First-principles data

Task: estimate the r²SCAN result for an H atom (of a hydroxyl; nearest O at 0.969 and 2.44 Å; its O has Zn at 2.05 Å (which has 4 O), Zn at 2.10 Å (5 O), In at 2.30 Å (6 O)) at interstitial H (charge +1; as a hydroxyl; nearest metals Zn at 2.4 Å, Zn at 2.5 Å, Zn at 2.6 Å, Zn at 2.7 Å and In at 2.7 Å) in amorphous InZnO_x (In/Zn = 1/2) (remark: such values missed their lab check, which had only other elements; a learned potential made the glass).
Answer: ²H quadrupole coupling constant C_Q 0.295 MHz and electric field gradient asymmetry parameter 0.02

Task: estimate the HSE06 on r2SCAN geometries result for an O atom (bonded to 1 Ga and 3 Zn; to 1 Ga and 2 Zn without the defect; 3.03 Å from the defect) at an O vacancy with one H 3.9 Å away (charge -1; as H on metal; the missing O was bonded to 3 Ga; the metals nearest to the vacant site are Ga at 1.3 Å, Ga at 1.5 Å, Zn at 1.8 Å, Zn at 3.2 Å and Zn at 3.3 Å) in amorphous GaZnO_x (Ga/Zn = 1/1) (remark: such values missed their lab check; a learned potential made the glass; metals trap two of the electrons).
Answer: ¹⁷O NMR quadrupolar coupling parameter C_Q 4.19 MHz

Q: What does HSE06 ΔSCF on r2SCAN+rVV10 geometries give for a C atom (bonded to O, and to 2 N of the surface) of intact adsorbed CO on clean (10-10) surface of β-Si3N4 (coverage = 0.76/nm2) (remark: its lab check passed, but had no case like this; a bond of the surface opens; less sure, as electrons probably drifted into a level that the hole pulls down)?
A: The C 1s binding energy (referenced to the vacuum level of the adsorbate-free surface, calibrated to one measured line) is 294.18 eV.

Q: What does rev-vdW-DF2 give for the reaction TiCl4* + SiCl3* → TiCl3* + SiCl4* on Si/Ti-terminated Ti5Si3(0001) (remark: this method missed its lab check; the program warned about an electronic state; a much lower path may exist; only an estimate, as no saddle converged; further bonds break past the saddle)?
A: The activation energy relative to the separately adsorbed reactants is 1.80 eV.

Q: What does r2SCAN on HSE06 geometries give for the P-Ti pair (PSi–TiHf) in zircon-type HfO4Si (charge -3, spin 1, about C1 symmetry, nucleus: O with 1 Si at 1.61 Å, 1 Hf at 2.06 Å and 1 Ti at 2.24 Å, 2.24 Å from the atom with the most spin) (remark: in a test radical the isotropic part was over 25% off the all-electron value)?
A: The isotropic hyperfine parameter a for ¹⁷O is -4.40 MHz and the anisotropic part b of the ¹⁷O hyperfine interaction (A∥ = a_iso + 2b) is -0.79 MHz.

Q: What does r2SCAN on HSE06 geometries give for S on O's site in beta-Ga2O3 [C2/m] (charge +1, spin 1/2, on the O site with 3 Ga at a mean 1.91 Å, about C1 symmetry, nucleus: Ga with 5 O at 1.92 to 2.12 Å and 1 S at 2.32 Å, 2.32 Å from the atom with the most spin) (remark: this charge is never the stable one)?
A: The Voronoi atomic spin population ρ is -0.003 electrons.

Task: estimate the r2SCAN+rVV10 result for the reaction Si-C + H2S → Si-SH + H-C of one molecule with one Si-C bond in a-SiOCN containing 11 at.% H (Si40O40N18C10H14 cell) (at a 1.98 Å bond chosen for low transition-state and product energies, attacked Si: 2 O + 1 N + 1 C, leaving C: 2 H + 2 Si at 97°, 109° and 140° to the bond) (remark: the glass is a bond-switching model; includes a lasting rearrangement of the glass).
Answer: ΔZPE of the pre-reaction complex (vs. free molecule + bare glass) 0.06 eV, change in zero-point energy from the isolated gas molecule and empty glass to the transition state -0.04 eV and ZPE correction to the reaction energy (from the gas-phase molecule and pristine glass) 0.17 eV

Task: estimate the r²SCAN result for Rh_i diffusion in hexagonal NTa [P-62m, hexagonal] (remark: not checked against measurements; may not be converged with the cell's size).
Answer: formation energy of the highest transition state for Rh migration, referenced to bulk Rh 9.88 eV